Computed values

Compound & Space group & System & Method & Remark & Result \\
\hline
Nb$_3$Fe$_2$Pd & P4/mmm, #123 & - & GAM & - & density of states within about 0.4 eV of the Fermi level 1.107 states/eV per atom; spin polarisation near the Fermi level 5.11 %; largest spin moment on one atom 2.187 μB \\
Ti$_2$NbMoN$_2$ & P4mm, #99 & - & PBEsol & - & density of states within about 0.4 eV of the Fermi level 0.550 states/eV per atom; highest zone-centre vibration of the computed cell 676.0 cm⁻¹ \\
Zr$_2$Ti & I4/mmm, #139 & - & HSEsol & - & density of states within about 0.4 eV of the Fermi level 1.263 states/eV per atom \\
Ir$_6$Cu$_3$Mg$_2$Zn & Cmm2, #35 & - & r2SCAN & - & density of states within about 0.4 eV of the Fermi level 0.692 states/eV per atom; highest zone-centre vibration of the computed cell 333.2 cm⁻¹; energy of mixing from Ir2CuZn and Ir2CuMg in the P4mm structure -8.446 meV/atom \\
hcp Au & P63/mmc & - & HSEsol & - & density of states within about 0.4 eV of the Fermi level 0.283 states/eV per atom \\
HfZrTiN$_3$ & P6$_3$mc, #186 & - & LAK & - & density of states within about 0.4 eV of the Fermi level 0.307 states/eV per atom \\
FePt$_2$Ni & C2/m, #12 & - & HSE06 & - & density of states within about 0.4 eV of the Fermi level 0.287 states/eV per atom; spin polarisation near the Fermi level -32.35 %; largest spin moment on one atom 3.632 μB \\
L12 Pt3Cu & Pm-3m & - & r2SCAN & doubtful & density of states within about 0.4 eV of the Fermi level 0.775 states/eV per atom \\
AgIn$_2$NiBiSb & C2, #5 & - & r2SCAN & - & density of states within about 0.4 eV of the Fermi level 0.449 states/eV per atom; highest zone-centre vibration of the computed cell 151.1 cm⁻¹; energy of mixing from AgIn2NiBi2 and AgIn2NiSb2 in the F222 structure -3.437 meV/atom \\
ZrRu$_6$Si$_4$ & P$\bar{6}$m2, #187 & - & BEEF-vdW & - & density of states within about 0.4 eV of the Fermi level 0.901 states/eV per atom \\
Re4S4TeSe3 & R3m & - & vdW-DF3-opt1 & - & density of states within about 0.4 eV of the Fermi level 0.152 states/eV per atom; energy of mixing from ReSTe and ReSSe in the F-43m structure 8.667 meV/atom \\
Ti$_2$NbNi & Cmmm, #65 & - & r2SCAN & - & density of states within about 0.4 eV of the Fermi level 1.103 states/eV per atom \\
ordered CoPt$_4$Zn$_{0.5}$Cd$_{0.5}$ & I4/mmm, #139 & - & PBEsol & - & density of states within about 0.4 eV of the Fermi level 0.835 states/eV per atom; spin polarisation near the Fermi level -26.15 %; largest spin moment on one atom 1.997 μB \\
ordered Sn$_{0.375}$Ge$_{0.625}$ & I$\bar{4}$2m, #121 & - & r2SCAN & - & density of states within about 0.4 eV of the Fermi level 0.426 states/eV per atom; highest zone-centre vibration of the computed cell 180.8 cm⁻¹ \\
CdRh$_2$In & R$\bar{3}$m, #166 & on the lattice of MnRh2In & PBEsol & - & density of states within about 0.4 eV of the Fermi level 0.343 states/eV per atom; highest zone-centre vibration of the computed cell 228.9 cm⁻¹ \\
YAl$_2$ & P6$_3$/mmc, #194 & - & revTPSS & doubtful: the average over energy may be far from the value at the Fermi level itself, and can even change the other way & density of states within about 0.4 eV of the Fermi level 0.568 states/eV per atom \\